Relaxed structures from a DFT study of the aqueous cleavage of the Si-O bond of SiH2(OSiH3)-OSiH3 (a cluster model of hydrogen silsesquioxane) by H3PO4; 3 further explicit waters

They can include metastable forms and fragments. Learned potentials proposed many of the starting structures.

The products' complex (17 H, 9 O, 1 P and 3 Si atoms, singlet), relaxed in B3LYP-D4 in a continuum of water:
30
pbc="F F F"
Si 0.624 2.565 2.359
O -0.636 2.314 1.316
Si -2.137 1.729 1.104
O 1.197 0.953 -1.485
Si 1.073 2.594 -1.672
O -2.077 0.06 1.168
P -1.178 -1.03 0.476
O -2.056 -2.306 0.619
O 0.077 -1.216 1.383
O -0.832 -0.659 -0.931
O 2.356 -0.618 0.41
O -1.053 -4.345 -0.539
O 0.397 -2.796 -2.237
H 0.981 4 2.32
H 1.773 1.741 1.933
H 0.205 2.183 3.729
H -2.619 2.131 -0.226
H -3.037 2.114 2.203
H 1.655 3.293 -0.501
H 1.848 2.979 -2.876
H -0.346 2.989 -1.838
H -0.467 -3.9 -1.207
H -1.658 -3.16 0.19
H 1.001 -0.983 0.98
H 2.754 -1.384 -0.032
H 2.117 0.009 -0.316
H -0.458 -4.847 0.04
H 0.381 0.41 -1.307
H -0.013 -1.969 -1.896
H 0.126 -2.85 -3.167
